{"compound": "Ti(CH3CH(CH3)O)3 adsorbed on N/Ti-terminated TiN(100)", "method": "rev-vdW-DF2", "minimum bond length from adsorbed-species titanium to surface nitrogen [angstrom]": 1.96, "shortest adsorbate-surface Ti-Ti bond length [angstrom]": 2.87, "minimum bond length from adsorbed-species oxygen to surface titanium [angstrom]": 2.13, "length of the C–C bond in the adsorbed state [angstrom]": 1.52, "maximum Ti–O bond distance in the adsorbate [angstrom]": 1.92, "maximum C–O bond distance in the adsorbate [angstrom]": 1.43}